LuAuIn (P-62m): calculated and measured properties

Lattice constant a: calculated: DFT (r2SCAN) 7.734 Å | experiment: 7.635 Å (Fe2P type, X-ray powder diffraction)
Lattice constant c: calculated: DFT (r2SCAN) 3.772 Å | experiment: 3.82 Å (Fe2P type, X-ray powder diffraction)